Calculated properties

Compound	Symmetry	System	Method	Remark	Result
reaction Al(acac)(CH3)* → Al(CH3)* + acac* on Cu(111)	-	acac: acetylacetonate	RPBE//rev-vdW-DF2	this method puts whole depositions too far uphill	ΔE_rxn (species adsorbed separately) 2.02 eV
gas-phase DEA reaction MgF(NH₂) + e⁻ → Mg(NH₂)⁻ + F	-	-	ωB97M-V//ωB97X-D3(BJ)	not checked against measurements	thermodynamic threshold energy at 0 K 5.04 eV
one H2 molecule on free-standing graphene with a divacancy	-	dissociated and chemisorbed	r2SCAN+rVV10	bonds of the sheet break open; one such state, which may not be the lowest	distance between the center of mass and the sheet midplane 0.00 Å; in-plane radial distance r of the center of mass from the defect center 0.98 Å; Bader charge of the molecule's atoms together 0.16 e; shortest contact distance d_min from H in the molecule to C in the sheet 1.08 Å; H-H distance between the molecule's formerly bonded atoms 1.867 Å; largest sheet-atom displacement 0.60 Å
N(Si)2(Ga) dangling-bond defect near the interfaces of Si₃N₄ with the polar faces of GaN	-	1.5 Å into the amorphous Si3N4 from interface 1, the Ga face, (0001), of GaN against Si3N4, total charge 0, reaction: N-H + H′2 → N-H′ + HH′	DFT-r2SCAN	one path at one site in one model; not checked against measurements	EIS − [E(neutral passivated site) + E(H₂, gas)] 0.82 eV; transition-state energy ETS referenced to the isolated neutral passivated dangling bond and H₂(g) 2.27 eV; final-state energy minus the summed energies of the separate neutral passivated site and gas-phase H₂ molecule 0.82 eV
the gas-phase reaction Ni(acac)2 → Ni(acac)(CH3) + CH3C(O)CHCO	-	acac: acetylacetonate	optB88-vdW//PBE0-D3(BJ)	the same calculation in ωB97M-V missed its lab check on main-group barriers; the saddle lies below the separated products; a ground state's spin is unsure; a bond opens before this saddle, over an unknown barrier; the products need a change of spin	single-step activation enthalpy at 298 K 160.8 kJ/mol
isolated system of one neutral mercury atom and one neutral lead atom	-	lowest electronic state found, unrestricted calculation	scalar-relativistic r2SCAN	-	⟨S²⟩ at 2.8 Å 2.01
isolated system of one neutral lithium atom and one neutral vanadium atom	-	best candidate found for the electronic ground state	scalar-relativistic r2SCAN	-	energy of the highest occupied orbital at an internuclear distance of 2.2 Å -3.35 eV
w-AlN	-	Ag at the Al position (Ag_Al), lowest formation energy configuration for each q	DD-r2SCAN	not checked against measurements	lowest diagonal component of the elastic dipole tensor in its principal axes, for charge state -1 and a Fermi level at the valence band edge (positive if it swells the crystal) 4.2 eV; intermediate principal value of the elastic dipole tensor (positive = expansive) for charge state -1, Fermi level at the VBM 18.8 eV; highest principal component of the elastic dipole tensor, P_max (charge state -1, Fermi level at the valence band maximum, positive for expansion of the host) 18.8 eV
amorphous InGaZnO4 (cooled at 3 K/ps)	-	Zn atom (bonded to 4 O; 2.56 Å from the defect) at an O vacancy holding two H (charge +2; as one H on metal and a hydroxyl; the missing O was bonded to 2 In, 1 Ga and 1 Zn; nearest metals Ga at 1.9 Å, Zn at 2.1 Å, In at 2.3 Å, In at 2.5 Å and Zn at 3.3 Å)	DFT-r2SCAN	such values missed their lab check; a learned potential made the glass	⁶⁷Zn quadrupolar coupling constant C_Q 9.4 MHz; quadrupolar asymmetry 0.60
*CCHCHCHCHO → *CCHCHCHCO + *H over Rh(211)	-	-	RPBE//rev-vdW-DF2	not checked against measurements	ΔE_rxn (species adsorbed separately) -0.27 eV
amorphous multicomponent oxide with In, Ga and Zn cations in a mole ratio of 2:3:1	-	Ga atom (bonded to 5 O; 2.74 Å from the defect) at an O vacancy holding one H (charge -1; as H on metal; the missing O was bonded to 1 In and 2 Ga; nearest metals Ga at 1.6 Å, Ga at 2.2 Å, In at 2.5 Å, Ga at 2.7 Å and Ga at 3.5 Å)	DFT-r2SCAN	such values missed their lab check; a learned potential made the glass; it may ionize in a larger cell; metals trap two of the electrons, and in HSE06 such forms are almost never as stable as charge +1	gallium-71 quadrupolar coupling C_Q 10.4 MHz; quadrupolar asymmetry 0.81
Ru (0001), bare	-	reaction [C2F3O2]* + Ru(tmm)(CO)3 → [C2F3O2]Ru(tmm)(CO)2* + CO (Ru(tmm)(CO)3 = tricarbonyl(trimethylenemethane)ruthenium) at a full inhibitor layer of CF3COOH (bound by CF3COOH → C2O2F3* + ½ H2; 6.3 per nm²), less one molecule per cell,, cell footprint 1.57 nm², gas pressure set to 10 Pa	transition-state theory on rev-vdW-DF2//r2SCAN+rVV10	not checked against measurements; a higher saddle may lie on the way; an unconfirmed saddle; the separated products may be too high; with estimated vibrations	log10 of the net rate per site in s⁻¹ at 150 °C, ignoring competing reactions -31.8; log10 of the net rate per site in s⁻¹ at 250 °C, ignoring competing reactions -26.0; log10 of the net rate per site in s⁻¹ at 350 °C, ignoring competing reactions -22.0
hydroxylated β-Ga2O3(010), with 5.8 terminal OH and 5.8 bridging OH per nm²	-	N atom (in C9H24HfN3; bonded to 2 C and Hf; one of 3 alike) of the adsorbed product of the step O-H* + Hf(NEtMe)4 → O-Hf(NEtMe)3* + HNEtMe, coverage 0.73 per nm²	r2SCAN on r2SCAN+rVV10 geometries	the product may have lower forms	initial-state Bader charge of N (no core hole) -1.29 e; Bader charge of N with the core hole (hole charge included) -1.19 e; gain in QTAIM electron population of the adsorbate due to the core hole (exaggerates the charge transfer) 0.13; range (max − min) of N 1s shifts over like atoms in the initial-state approximation 0.14 eV
GaAs(110) with all Ga on-top sites singly occupied by OH and all As on-top sites by H	-	band of the As-H stretch of AsH bonded to three Ga (6 modes per cell), in-plane cell area of 1.4 nm²	r2SCAN+rVV10	-	harmonic band position averaged over modes with intensities as weights 2216 cm-1; anharmonic frequency (Morse estimate) 2137 cm-1; harmonic frequency ω of the deuterated analog (D for H) 1577 cm-1
SiF₂ adsorbed on α-cristobalite SiO₂(101) with a mixed termination of 2.4 trimethylsiloxy and 2.4 OH nm⁻²	-	molecular adsorption, coverage 0.61 nm⁻²	rev-vdW-DF2//r2SCAN+rVV10	not checked against measurements; distant slab atoms move, so it may depend on the cell's size; one of several forms of this termination; at best metastable, as a reacted form is lower in r2SCAN+rVV10	ΔE_ads (negative means binding) -0.54 eV
NbC	No. 225	neutral vacancy on the C sublattice (V_C)	DFT-r2SCAN	not checked against measurements	defect formation energy with the carbon chemical potential set to diamond 0.06 eV
HfZrO₄	No. 7	H interstitial (Hᵢ), overall spin moment 0 μB when the defect charge is +1, 1 μB when it is 0	DD-r2SCAN	one charge is never the lowest (negative U); such values missed their lab check	reorganisation energy λ for q = +1, starting at the q = 0 equilibrium geometry 1.29 eV; mean number of phonons emitted (Huang–Rhys factor) on relaxing in charge state +1 from the charge 0 geometry 25; accepting-mode phonon energy ħΩ for charge state +1, along the +1/0 configuration coordinate 47 meV; accepting-mode phonon energy ħΩ for charge state 0, along the +1/0 configuration coordinate 45 meV
N on Se's site beside a vacancy of Se across the layer in free-standing monolayer 2H-WSe2	-	-	rev-vdW-DF2	a lower bound, as the guest's own compounds aren't counted; not checked against measurements	E_form of the neutral defect, W-rich, N reference: N₂ gas 1.71 eV; E_form of the neutral defect, Se-rich, N reference: N₂ gas 3.19 eV
isolated system of one neutral cobalt atom and one neutral xenon atom	-	lowest electronic state found, head-on collision, vs. center-of-mass energy	scalar-relativistic MP2	not checked against measurements	distance of closest approach at 30 eV 1.372 Å; distance of closest approach at 100 eV 1.098 Å
the gas-phase dissociative electron attachment e⁻ + YH2(OH) → YH(OH) + H⁻	-	-	r2SCAN-D4//ωB97X-D3(BJ)	not checked against measurements	thermodynamic threshold energy at 0 K 2.20 eV
pristine (010) facet of Pnma NiSi (smallest lattice constant b)	-	Cl atom (in Cl3Ti; bonded to Ti, and to Si of the surface; one of 2 alike) of reacted TiCl4 (split into Cl3Ti (on Ni and Si) and Cl (on Si)), θ = 0.89 nm⁻²	r2SCAN+rVV10	the thin slab distorts; the surface is metastable, as it has a lower form; other products may be lower	Cl–Ti bond length 2.56 Å; adsorbate–surface Cl–Si bond length 2.20 Å; height z (z = 0 at the top heavy atom of the adsorbate-free surface) 2.1 Å
gas-phase dissociation PCl2(OEt)⁻ → PCl(OEt)⁻ + Cl	-	-	ωB97M-V//ωB97X-D3(BJ)	not checked against measurements	energy of dissociation at 0 K 3.31 eV
amorphous Al2O3 with 7.2 OH per nm²	-	reaction O-H* + WF6 → O-WF5* + HF at a full inhibitor layer of acetic acid (bound by AcOH + OH* → C2H3O2* + H2O; 5.4 per nm²), less one molecule per cell,, 1.11 nm² cell, gas at 10 Pa	transition-state theory on optB88-vdW//r2SCAN+rVV10	not checked against measurements; one patch of a glass that a learned potential made; the reference layer relaxed to a lower form; the slab has a lower form; with estimated vibrations	kB T² d ln k/dT for the reaction from the adsorbed state at 400 °C 1.68 eV; base-10 logarithm of the unimolecular rate constant from the adsorbed state in s⁻¹ at 400 °C -1.6; log10 of the back-reaction rate constant in s⁻¹ at 400 °C 8.0; log10 of the reactive uptake coefficient at 400 °C -13.2
hexagonal GaN	-	Si at the Ga position (Si_Ga), N_defect = 1e20 cm^-3, charge state +1, free-carrier scattering omitted	r2SCAN + T-matrix and Boltzmann transport	this method missed its lab check on dopants that give free carriers; the defect's scattering is probably a little low	avg. phonon-defect scattering rate (ΔIFC only, f = 1 THz) 0.011 ns⁻¹; avg. phonon-defect scattering rate (ΔIFC only, f = 1.5 THz) 0.053 ns⁻¹; avg. phonon-defect scattering rate (ΔIFC only, f = 2 THz) 0.17 ns⁻¹; avg. phonon-defect scattering rate (ΔIFC only, f = 3 THz) 1.0 ns⁻¹; avg. phonon-defect scattering rate (ΔIFC only, f = 4 THz) 4.9 ns⁻¹; avg. phonon-defect scattering rate (ΔIFC only, f = 6 THz) 28 ns⁻¹
amorphous multicomponent oxide with In, Ga and Zn cations in a mole ratio of 1:1:2	-	O atom (bonded to 1 In and 3 Zn; 3.91 Å from the defect) at an O vacancy holding two H (charge +2; as one H on metal and a hydroxyl; the missing O was bonded to 2 In and 2 Zn; nearest metals In at 2.0 Å, Zn at 2.5 Å, In at 2.8 Å, Zn at 3.1 Å and Zn at 3.5 Å)	HSE06 on r2SCAN geometries	such values missed their lab check; a learned potential made the glass	¹⁷O quadrupole coupling constant (C_Q) -2.73 MHz
intermediate in the aqueous cleavage of the Si-Cl bond of Si(SiH3)3-Cl (a cluster model of silicon after a halogen's etch) by F⁻	-	1 further explicit water, etchant at 1 mol/L, associative path; at this point: adduct	ωB97M-V/SMD//B3LYP-D4	-	WBI of the Si–Cl bond to the leaving group 0.24; net atomic charge of the silicon centre from intrinsic atomic orbitals 0.47 e; leaving Cl atom charge (IAO) -0.71 e; Si-F WBO (newly formed bond) 0.47
initially bare bixbyite In2O3(111), after adsorbing 3.4 HCl per nm²	-	reaction HCl(g) → HCl(surface, split or whole), 1.78 nm² cell	RPA@PBEsol//r2SCAN+rVV10	not checked against measurements	average reaction energy from zero to this coverage -1.79 eV
the gas-phase dissociative electron attachment e⁻ + SiH(OH) → Si(OH)⁻ + H	-	-	B2GP-PLYP-D3(BJ)//ωB97X-D3(BJ)	not checked against measurements	thermodynamic threshold energy at 0 K 2.71 eV
interstitial B inside the layer in free-standing monolayer 2H-MoSe2	-	-	r2SCAN+rVV10	not checked against measurements	binding energy of the free neutral atom to the sheet (positive if bound) 3.51 eV
reaction Pt(CH3)2(cod)(g) + 1/3 Si3H8(g) → PtSi(s) + 5 C2H2(g) + 16/3 H2(g)	-	cod: 1,5-cyclooctadiene	RPBE//rev-vdW-DF2	this method missed its lab check, putting depositions too far uphill	electronic reaction energy ΔEr 10.07 eV; ΔrG at 200 °C, pi = 1 bar for every gas 2.56 eV; ΔrG at 300 °C, pi = 1 bar for every gas 1.27 eV; ΔrG at 400 °C, pi = 1 bar for every gas -0.04 eV
isolated system of one neutral calcium atom and one neutral technetium atom	-	ΔE = E_pair − ΣE_atom, lowest electronic state identified	scalar-relativistic PBE0	not checked against measurements	pair interaction energy at an interatomic distance of 2 Å -0.037 eV; pair interaction energy at an interatomic distance of 2.2 Å -0.673 eV
gaseous SeO2F⁺	-	singlet, rearranged, cation of: fluorodioxoselenium	ωB97X-D3(BJ)	-	shortest d(Se–O) 1.722 Å; d(Se–F) 1.660 Å